Computed values

## A15 V3Pd [Pm-3n], +3.38% shear strain between [001] and [110]
WC results
theoretical band gap: 0.00 eV
lab value: unstrained V3Pd (A15, Pm-3n): band gap 0 eV (a metal, no gap)

## Cd2Ge2SeTe3 [P3m1], lattice fixed to that of Ge2Zn2SeTe3
HSE06 results
theoretical band gap: 0.00 eV

## Hf3RuRh2 [P4/mmm]
HSEsol results
theoretical band gap: 0.00 eV

## Mg2Hf4CN [P-3m1]
SCAN results
theoretical band gap: 0.00 eV

## AlF10GaNa4 [C2/m], [100], [010] shear strain component = +5.4%
LDA results
theoretical band gap: 5.56 eV

## CuIn2SbSe2 [I-4m2]
PBEsol0 results
theoretical band gap: 0.85 eV

## MnO8Sn2Ta [Cmm2]
HSE12 results
theoretical band gap: 3.03 eV

## AuCu3S2 [R32], +4.5% strain along [0001], no Poisson relaxation
evGW0@PBEsol results
remark: doubtful: the step to a band edge, which was taken from another method's bands, may not hold here
theoretical band gap: 1.75 eV

## Ba2SbTaO6 [C2/m]
B3LYP results
theoretical band gap: 3.13 eV

## CO2 [R-3c], at 1 GPa
DD-r2SCANH results
theoretical band gap: 11.91 eV

## C6H11NO2 [Pna2_1], under 8 GPa
TASK results
theoretical band gap: 5.67 eV

## NiPd2Sn4 [R-3m], +3% strain applied along the [1-100] axis
HSE06 results
theoretical band gap: 0.00 eV